DFT results

We ran derived from HSE06, and from the study of self-trapping (r2SCAN, with the carrier's self-interaction removed) on K2Zn3S4 (Ibam) and found that its computed Eg − STH level depth is 2.92 eV.
We ran derived from HSE06, and from the study of self-trapping (r2SCAN, with the carrier's self-interaction removed) on NaWO2(AsO4) (Pna2_1) and found that its computed Eg − STH level depth is 2.53 eV.
We ran derived from HSE06, and from the study of self-trapping (r2SCAN, with the carrier's self-interaction removed) on CeTh2O6 (Immm) and found that its computed Eg − STH level depth is 2.55 eV.
When niobium oxide tribromide (NbOBr3) (P-42_1m) is calculated with derived from HSE06, and from the study of self-trapping (r2SCAN+rVV10, with the carrier's self-interaction removed), the computed Eg − STH level depth is 1.45 eV.
When ATH (Al(OH)3) (P2_12_12_1) is calculated with derived from HSE06, and from the study of self-trapping (r2SCAN, with the carrier's self-interaction removed), the computed Eg − STH level depth is 4.09 eV.
We ran derived from HSE06, and from the study of self-trapping (r2SCAN, with the carrier's self-interaction removed) on α-sodium tetrahydroaluminate and found that its computed Eg − STH level depth is 1.58 eV.